DFT results

At the GGA-PBEsol level, hexagonal HfTiNi6 (P-6m2) shows a crystallographic density Dx of 10.14 g cm⁻³, an average nearest-neighbor distance ⟨dNN⟩ of 2.479 angstrom, a cell length a of 5.120 angstrom, a c-axis lattice parameter of 4.174 angstrom and an avg. NN distance at the Ti site (12 neighbors) of 2.572 angstrom. According to GGA-PBE, rhombohedral Re3FeSi4 (R3) has a crystallographic density Dx of 11.40 g cm⁻³, an average nearest-neighbor distance ⟨dNN⟩ of 2.380 angstrom, a cell length a of 6.708 angstrom, a c-axis lattice parameter of 8.153 angstrom and an avg. NN distance at the Re site (13 neighbors) of 2.714 angstrom. At the PBE+D3(BJ) level, Bi3As5O12 (P1) shows a crystallographic density Dx of 6.035 g cm⁻³, an average nearest-neighbor distance ⟨dNN⟩ of 1.851 angstrom and an avg. NN distance at the Bi site (3 neighbors) of 2.157 angstrom. At the GGA-PBE level, cubic LiMn2S4 (Fd-3m) (-1.5% uniaxial strain parallel to [110]) shows a crystallographic density Dx of 3.423 g cm⁻³, an average nearest-neighbor distance ⟨dNN⟩ of 2.338 angstrom, a shortest center-to-vertex distance in the S coordination polyhedron of 2.335 angstrom, a longest S bond length in the first coordination shell of 2.350 angstrom and a mean transverse strain ε_trans of 0.456 %.